HfScN2 (P6_3/mmc)
functional: r2SCAN
volume per atom: 11 A^3/atom

VNb3Al8Li4N16 (P2_1), (10-1) surface
functional: r2SCAN
E_vac − E_VBM: 4.8 eV

GaSrBa2LiP2H2S (Pmm2)
functional: SCAN
volume per atom: 21 A^3/atom

ThAgKS3 (Cmcm)
functional: r²SCAN+rVV10
volume per atom: 26 A^3/atom

Cu2CdSiS4 (Pc), (010) surface
functional: r2SCAN
E_vac − E_VBM: 5.1 eV

γ-manganese(II) sulfide (P6_3mc)
functional: HSE06
calculated direct gap E_g^dir: 3.99 eV

RhNi3NaCs2Te6 (R-3m), temperature: 300, bands: hse06, doping: 19
functional: Boltzmann transport at a constant relaxation time (r²SCAN's bands fitted to HSE06's, with spin-orbit coupling)
n-type Seebeck coefficient S (10¹⁹ cm⁻³, 300 K, CRTA): -401 uV/K
transport effective mass at an electron density of 10¹⁹ cm⁻³ and 300 K: 0.84 mₑ
electron Fermi-surface complexity factor (carrier density 10¹⁹ cm⁻³, T = 300 K): 4.4
(S²σ)_max for electron doping (CRTA, τ = 10 fs, T = 300 K): 16.0 μW/(cm K²)
n-type PF_max (best axis, 300 K, τ = 10 fs): 19.9 μW/(cm K²)
best-to-worst-axis S²σ ratio at room temperature, at the electron concentration that maximises the best-axis S²σ: 2.4

Be2Zr3Ge2 (Immm)
functional: r2SCAN
magnetic moment: 0.0 μB/atom

Lu3Se4 (I4/mmm)
functional: r²SCAN+rVV10
calculated E_g: 0.0 eV

GaLiAs4 (P2_1/c), gap: G0W0, wavelength: 589, thickness: 30
functional: r²SCAN+rVV10 with independent particles and G0W0's gap, at long wavelengths
zero-frequency IPA refractive index n(0): 3.01
long-wavelength birefringence in the independent-particle approximation: 0.092

Ni4Th3Ge4 (Immm)
functional: the bands' velocities (r²SCAN, with PBEsol's spin-orbit correction)
r2SCAN plasma frequency: 2.85 eV

Mg10N (P-3m1), (0001) surface
functional: r2SCAN
surface energy σ: 0.3 J m⁻²

Ga2Pd2O7 (C2/m), temperature: 300
functional: Boltzmann equation in the hybrid HSE06
orientationally averaged κ_ph at room temperature from the BTE with HSE06 force constants: 21.29 W/m-K
κ_L along the lowest-κ_L direction (HSE06, 300 K): 4.27 W/m-K
κ_lat anisotropy (most conductive over least conductive direction) at room temperature in HSE06: 10.1
mean relative phonon linewidth at room temperature (HSE06): 0.9 %
off-diagonal share of the lattice thermal conductivity at room temperature in an HSE06 BTE calculation: 1.54 %

Ag3B5O9 (P212121)
functional: HSE06
magnetic moment: 0.0 μB/atom

FeCa8Ge (P4/nmm)
functional: r2SCAN
modulus of rigidity: 14 GPa
elastic modulus (E): 33 GPa

alpha-aluminium fluoride (R-3c)
functional: Slack's formula on r²SCAN's elastic constants
κ_L (Slack, 300 K): 68.4 W/m-K
experiment: AlF3 (phase not stated): thermal conductivity = 0.31 W/(m K) (cross-plane, 0.194-0.544 um film on sapphire)

PdTlF5 (P2_12_12_1), wavelength: 193
functional: HSE06 with independent particles, at long wavelengths
HSE06 independent-particle refractive index in the long-wavelength limit: 1.92
long-wavelength birefringence in the independent-particle approximation with HSE06 bands: 0.081

ThCuSi (P63/mmc)
functional: r2SCAN
volume per atom: 20 A^3/atom

Ag6Mg9Sb8 (F-43m)
functional: r²SCAN with the gap of HSE06, with independent particles
film k at 365 nm: 3.02
film RI at 365 nm: 4.16

VLaSrO5 (P2_1/c)
functional: r2SCAN
remark: with a line 68% as strong at 341 cm⁻¹
dominant Raman peak position (shifts > 50 cm⁻¹): 928 cm^-1

YSc2Zr2N5 (R-3m), spin-orbit: if heavy
functional: anisotropic Eliashberg theory in r²SCAN
superconducting transition temperature from anisotropic Eliashberg theory in r2SCAN, including any correction for spin-orbit coupling: 1.1 K

TiK2OS2 (P2_1/c)
functional: r²SCAN+rVV10
volume per atom: 25 A^3/atom

AlGaAuAgTe4 (I-4)
functional: r2SCAN
magnetic moment: 0.0 μB/atom

Be5Ni3 (Im-3m)
functional: r2SCAN
magnetic moment: 0.0 μB/atom